First-principles data

formula & space group & system & theory & remark & result & experiment \\
\hline
Cs$_{3}$H$_{2}$F & Immm & ε$_{biax}$ = -0.75% in the (001) plane & r²SCAN & - & computed electronic band gap 3.14 eV & - \\
NaGeP & P3m1 & - & PBEsol & - & lowest ω$_{opt}$(Γ) (< 0 if imaginary) 94.85 cm^-1; average high-frequency dielectric constant 10.81; κ$_{l}$,avg (300 K) 5.177 W/(m K); κ$_{lat}$ ⊥ c at 300 K 6.683 W/(m K); phonon thermal conductivity along the c-axis at 300 K 2.166 W/(m K); isotopically pure lattice thermal conductivity κ$_{pure}$ at 300 K, averaged over x, y and z 5.400 W/(m K) & - \\
Y$_{2}$O$_{3}$ (yttrium sesquioxide) & Pbcn & external pressure of 5 GPa & r²SCAN & - & maximum first-shell Y–neighbour separation r$_{max}$ 2.369 Å; volume change -2.942 % & - \\
ZnPd$_{5}$Al$_{4}$ & P4/mmm & - & HISS & - & average DOS within approximately ±0.2 eV of the Fermi level 0.252 states/eV per atom & - \\
NaGeSb & P6$_{3}$mc & ε$_{biax}$ = -1% in the (0001) plane & optB88-vdW & - & E(ε) − E(0) 0.982 meV per atom; avg. in-plane stress (+ = tension) -0.494 GPa & - \\
Cs$_{3}$RbTeHI & I4mm & - & r²SCAN+D3(BJ) & doubtful: it includes the strain energy of another functional's geometry & mixing energy relative to Cs$_{4}$TeHI and Rb$_{4}$TeHI in the I4mm structure 20.40 meV per atom & - \\
Al4NP3 & R3m & - & r²SCAN & without LO-TO splitting & ω$_{max}$(Γ) 700 cm^-1 & - \\
Ta$_{2}$V$_{3}$Re & R-3m & - & PET-OMat-S (machine-learned potential) & - & enthalpy of formation -0.29 eV per atom & - \\
CaRh$_{2}$GaSi & I4mm & external pressure of 5 GPa & PBEsol & - & average volume per atom 16.4 Å³ per atom & - \\
Sc$_{6}$CuAuIn$_{4}$ & I4/mmm & ε$_{biax}$ = +3% in the (001) plane & MACE-MPA-0 (machine-learned potential) & - & lowest ω$_{opt}$(Γ) (< 0 if imaginary) -37.61 cm^-1 & - \\
MgSn2HgTe4 & P2/m & - & PET-OMAD-S (machine-learned potential) & without LO-TO splitting & ω$_{max}$(Γ) 191 cm^-1 & - \\
β-Sn & I41/amd & +1.5% uniaxial strain along [100], other dimensions held & r²SCAN+rVV10 & - & average DOS within approximately ±0.2 eV of the Fermi level 0.445 states/eV per atom; mean magnitude of the group velocity on the Fermi surface 13.25 10⁵ m/s; E(ε) − E(0) 1.569 meV per atom; longitudinal stress in uniaxial tension (+) or compression (−) 1.245 GPa & - \\
Ca$_{3}$Al$_{2}$As$_{4}$ & C2/c & ε$_{biax}$ = -1.2% in the (010) plane & HSE06 & - & unit cell dimension a 12.85 Å; b lattice parameter 10.19 Å; c-axis lattice parameter 6.557 Å; crystallographic density D$_{x}$ 3.669 g cm⁻³; mean nearest-neighbour (NN) spacing 2.599 Å; d$_{min}$(Ca–first shell) 2.872 Å & unstrained Ca3Al2As4 (C2/c): density 3.71 g/cm³ (X-ray density, X-ray diffraction) \\
Al$_{4}$P$_{3}$As & P3m1 & - & M06 & - & computed smallest valence-to-conduction band gap at the same k-point 3.379 eV & - \\
GdGa$_{3}$O$_{6}$ & R3 & uniaxially strained by +1.2% along [0001] & HSE06 & without LO-TO splitting & ω$_{max}$(Γ) 693 cm^-1 & - \\
ScPdSn & F-43m & - & r²SCAN & - & intrinsic resistivity at 300 K 31.2 μΩ cm & - \\
CdMnS2 & Pmm2 & - & PBEsol & not the ground state & Voigt–Reuss–Hill shear modulus 16.22 GPa; aggregate Young's modulus Y (VRH) 44.87 GPa; max. atomic spin moment m$_{s}$ 4.273 Bohr magnetons; Poisson's ratio from the Hill-averaged bulk and shear moduli 0.383; polycrystalline longitudinal sound velocity 4.513 km s⁻¹; transverse acoustic velocity v$_{T}$ in polycrystalline form 1.964 km s⁻¹ & - \\
K$_{2}$TlVSe$_{4}$ & I-42m & - & PBEsol & - & lowest ω$_{opt}$(Γ) (< 0 if imaginary) 42.67 cm^-1 & - \\
WRh$_{4}$ & I4/mmm & - & MACE-MPA-0 (machine-learned potential) & - & Voigt–Reuss–Hill shear modulus 143.6 GPa; aggregate Young's modulus Y (VRH) 366.2 GPa; C11 497.9 GPa; C12 124.2 GPa; C13 193.7 GPa; C33 428.2 GPa & - \\
MgZrIrAl & F-43m & - & SG4 & - & CBM effective mass 1.25 m0 & - \\
Hf3SnS8 & P2 & - & SOGGA11 & - & orientationally averaged effective hole mass (harmonic average) 0.504 m0 & - \\
Sn$_{7}$S$_{2}$Se$_{2}$Te$_{3}$ & R-3m & constrained to the Pb$_{7}$S$_{2}$Se$_{2}$Te$_{3}$ lattice & r²SCAN & - & mean nearest-neighbour (NN) spacing 3.100 Å; average nearest-neighbor distance at the 6-coordinate Sn site 3.137 Å & - \\
MgCd$_{2}$SeTe$_{2}$ & Cm & external pressure of 8 GPa & PBEsol & without LO-TO splitting & ω$_{max}$(Γ) 352 cm^-1 & - \\
WPdNi$_{4}$ & F-43m & - & r²SCAN+SOC & - & average DOS within approximately ±0.2 eV of the Fermi level 0.801 states/eV per atom & - \\
MoSTe & R3m & +1% biaxial strain in the (0001) plane & r²SCAN+D3(BJ) & - & unit cell dimension a 3.384 Å; c-axis lattice parameter 19.38 Å; crystallographic density D$_{x}$ 6.625 g cm⁻³; mean nearest-neighbour (NN) spacing 2.526 Å; d$_{min}$(Mo–first shell) 2.433 Å; maximum first-shell Mo–neighbour separation r$_{max}$ 2.713 Å & - \\
SnO$_{2}$ (tin(IV) oxide) & P2$_{1}$ & - & HSE06 & doubtful: this method may have relaxed the cell to another structure than the given one & computed electronic band gap 4.00 eV & SnO2 (P42/mnm): band gap 3.6 eV (bulk) \\
CaNiPN & P4/nmm & - & OFR2 & - & enthalpy of formation -1.07 eV per atom & - \\
ScZn3InO6 & R3m & - & PBEsol & doubtful & average high-frequency dielectric constant 4.953; directionally averaged long-wavelength refractive index 2.225 & - \\
Nb (columbium) & Fd-3m & - & TPSS & - & average DOS within approximately ±0.2 eV of the Fermi level 1.017 states/eV per atom & - \\
TiNb$_{2}$Si$_{2}$ & P4/mbm & - & PET-MAD-S 1.6 (machine-learned potential) & - & average volume per atom 15.6 Å³ per atom & - \\
RbHgBiBrCl$_{5}$ & P1 & - & LDA & - & computed electronic band gap 2.81 eV & - \\
SnAgGe & F-43m & - & r²SCAN & - & computed electronic band gap 0.00 eV & - \\